Calculated properties

## rhombohedral Ag1 Pd2 Sn4 in R$\bar{3}$m, No. 166, Ga-on-Sn substitution (Ga$_{\mathrm{Sn}}$) (10-fold site), on 1 of 16 sublattice sites
HSE results
substitutional energy: -0.10 eV

## LaYSbO2 in I4mm, C substituting for O, 1 in 10
r²SCAN+D3(BJ)-ATM results
substitutional energy: 9.23 eV

## monoclinic Cr1 S6 V2 in C2/m, No. 12
rVV10 results
remark: without LO-TO splitting
maximum zone-center phonon frequency (no LO-TO splitting): 400 cm^-1

## L12 Ni$_3$Sn (111), d$_{slab}$ = 6.4 Å
r²SCAN results
near-Fermi-level density of states (DOS, window half-width ≈ 0.2 eV): 1.259 states/eV per atom

## monoclinic Bi4 Ge1 O10 Si1 in Cm, No. 8
MACE-MPA-0 (machine-learned potential) results
Hill shear modulus: 41.62 GPa
VRH-averaged elastic modulus E: 101.1 GPa
maximum phonon frequency at Γ (simulation cell): 889.6 cm^-1
Bi$_2$SiO$_5$–Bi$_2$GeO$_5$ mixing energy (Cmc21 endmembers as reference): 2.348 meV atom⁻¹
ν$_{VRH}$: 0.215
longitudinal wave speed c$_L$ in a polycrystal: 3.880 km/s

## monoclinic Mo2 Ni3 Pt4 in C2/m, No. 12
GGA-PBEsol results
formation enthalpy: -0.27 eV/atom

## tetragonal Al1 Rh2 Ti1 (100) in I4/mmm, No. 139, d$_{slab}$ = 6.2 Å
r²SCAN+rVV10 results
near-Fermi-level density of states (DOS, window half-width ≈ 0.2 eV): 0.888 states/eV per atom

## cubic Al1 Cu2 Pd1 in F$\bar{4}$3m, No. 216
GGA-PBEsol results
min. optical phonon freq. at Γ (imag. as negative): 147.2 cm^-1